Simulation summary

When B2 MnNi in Pm-3m, no. 221 is calculated with PBEsol, the current-weighted MFP at room temperature is 61 nm and the current spin polarization (majority spin positive) is 83 %.

We ran PBEsol on FeNiPt2 in P4/mmm, no. 123 and found that its current-weighted MFP at room temperature is 37 nm and its current spin polarization (majority spin positive) is 84 %.

We ran PBEsol on Ta2FeB2 in P4/mbm, no. 127 and found that its current-weighted MFP at room temperature is 5.6 nm and its abs((j_↑ − j_↓)/(j_↑ + j_↓)) is 0.0 %.

We ran PBEsol on Fe2MnGa in P4/mmm, no. 123 and found that its current-weighted MFP at room temperature is 6.1 nm and its current spin polarization (majority spin positive) is 54 %.

We ran PBEsol on BaMn2Ge2 in I4/mmm, no. 139 and found that its current-weighted MFP at room temperature is 5.5 nm and its abs((j_↑ − j_↓)/(j_↑ + j_↓)) is 0.0 %.

We ran PBEsol on FeCo2Ge2 in Pmma and found that its current-weighted MFP at room temperature is 5.2 nm and its current spin polarization (majority spin positive) is 35 %.

When MnFe3Co4 in Im-3m, no. 229 is calculated with PBEsol, the current-weighted MFP at room temperature is 49 nm and the current spin polarization (majority spin positive) is 85 %.

When C14 HfFe2 in P63/mmc is calculated with PBEsol, the current-weighted MFP at room temperature is 3.7 nm and the current spin polarization (majority spin positive) is 21 %.

We ran PBEsol on Fe2Co3 in I4/mmm, no. 139 and found that its current-weighted MFP at room temperature is 60 nm and its current spin polarization (majority spin positive) is 96 %.

When Fe6GeSi in P4/mmm is calculated with PBEsol, the current-weighted MFP at room temperature is 14 nm and the current spin polarization (majority spin positive) is 37 %.

When MnSn in P6/mmm, no. 191 is calculated with PBEsol, the current-weighted MFP at room temperature is 3.5 nm and the abs((j_↑ − j_↓)/(j_↑ + j_↓)) is 0.0 %.

We ran PBEsol on WMn2B4 in Immm and found that its current-weighted MFP at room temperature is 15 nm and its current spin polarization (majority spin positive) is 38 %.

We ran PBEsol on antiperovskite Mn3PdN in Pm-3m and found that its current-weighted MFP at room temperature is 2.5 nm and its abs((j_↑ − j_↓)/(j_↑ + j_↓)) is 0.0 %.

We ran PBEsol on EuPt2 in Fd-3m and found that its current-weighted MFP at room temperature is 6.0 nm and its current spin polarization (majority spin positive) is 37 %.